When cubic Cu3Ge2Nb2O12 in No. 201 is calculated with r²SCAN+U, the mean linear CTE at room temperature (r2SCAN+U, full QHA) is 5.5 ×10⁻⁶ K⁻¹ and the proportion of the positive part of the thermal expansion coefficient α at room temperature cancelled by phonons with Grüneisen parameter γ < 0, from r2SCAN with a Hubbard U correction is 0.00 %.
We ran DFT-r2SCAN on monoclinic C8Hf4InNb6Sn4 in No. 10 and found that its ΔH_f is -0.6 eV atom⁻¹.
We ran QSGW with the vertex on MgBeH4 in Pnma and found that its bandgap E_g (QSGW + vertex) is 6.78 eV and its lowest direct QP bandgap (QSGW incl. vertex correction) is 7.31 eV.
We ran DFT-r2SCAN on trigonal Ir3Pd2Ta in No. 164 and found that its calculated density is 18.07 g/cc, its energy relative to competing phases is 54 meV/atom, its cohesive energy per atom is 6.70 eV atom⁻¹ and its density of states at the Fermi level is 0.81 per eV per atom.
We ran HSEsol on monoclinic BCuHg23Mg7S32 in No. 8 and found that its energy relative to competing phases is 37 meV/atom.
We ran DFT-r2SCAN on Na2ThOs4Si2P2 in Immm and found that its calculated density is 10.72 g/cc, its energy relative to competing phases is 417 meV/atom, its cohesive energy per atom is 5.36 eV atom⁻¹ and its density of states at the Fermi level is 0.50 per eV per atom.
We ran DFT-HSE06 on Mg4W3TeO16 in C2 and found that its average volume per atom is 13 Å^3/atom.
We ran DFT-PBEsol on Pr2HoTaN4 in C2/c and found that its calculated density is 10.07 g/cc, its energy relative to competing phases is 22 meV/atom and its density of states at the Fermi level is 0.26 per eV per atom.